Calculated properties

O4ThTi (I41/amd, tetragonal); r²SCAN+U; elastic shear modulus 52 GPa; modulus of elasticity 141 GPa
Pt16S15Sn16 (R3, rhombohedral), temperature: 300; r2SCAN meta-GGA; lattice thermal conductivity along [001] at 300 K obtained by solving the BTE with r2SCAN force constants 6.13 W m⁻¹ K⁻¹